Formula & Symmetry & Functional & Remark & E$_f$ [eV per atom] & experiment \\
\hline
Ba2H3NO6 & P-62m & PBE+D3 & - & -1.71 & - \\
Ba$_3$SrSi$_8$ & R32, No. 155 & GGA-PBEsol & - & -0.43 & - \\
TiHf$_2$Si$_6$ & C222, No. 21 & GGA-PBEsol & - & -0.60 & - \\
LiAuS2 & C2/c & GGA-PBE & - & -0.44 & - \\
CoAs2 & Pnnm & r²SCAN & doubtful: it includes the strain energy of another functional's geometry & -0.29 & formation enthalpy = -22 kcal/mol (marcasite, 298 K) \\
PbCaZr$_2$O$_6$ & P4/mmm, No. 123 & DFT-LDA & - & -3.08 & - \\
PtNi$_2$ & P-3m1, No. 164 & GGA-PBEsol & doubtful: it includes the strain energy of another functional's geometry & 0.03 & - \\
CuScSbCl & R3m & r2SCAN+D3(BJ)-ATM & doubtful: it includes the strain energy of another functional's geometry & -0.78 & - \\